DFT results

* Si₃Ge (P-4m2) containing 1.5×10²¹ B atoms/cm³ in place of 4.17% of the Si atoms, ordered alloy, periodic array of neutral dopants, site beside 4 Si, at the undoped r2SCAN lattice, site symmetry -42m: DFT (r2SCAN) (remark: not checked against measurements; another form is close in energy, and other methods may prefer it) linear lattice strain per dopant density -6.03 Å³, calculated change in the band gap from the dopants' lattice strain alone -0.065 eV